Computed values

Crystal	Space group	Case	Functional	Remark	First-shell ⟨d⟩ at the Sn site [Å]
Sn3Se2O4	C2	-	DFT (PBE)	-	1.972
GeSn2C3	C2/m	-	DFT (PBEsol)	-	2.393
Sn2O3	P2_1/c	-	DFT (r2SCAN)	-	2.133
Sn4Ge3C	Pm	-	DFT (PBE)	doubtful: the result may have an error that comes from the set-up or the analysis	2.661
SrSnTi2O6	Amm2	-	DFT (r2SCAN)	doubtful	2.145
Sn4SSe2Te	Pm	-	r2SCAN+rVV10	-	2.760
Sn6TeS2Se3	Cm	-	DFT (PBE)	-	3.033
Sn4As	I4/mmm	on the lattice of Bi4As	DFT (PBE)	-	3.474
Sn6SiC5	Cm	-	DFT (r2SCAN)	-	2.440